Compound, System, Functional, Ionization potential [eV]
NaCl-type cesium fluoride(210) slab, "terminated by CsF over CsF, from the bulk band edges", HSE06 hybrid DFT, 6.74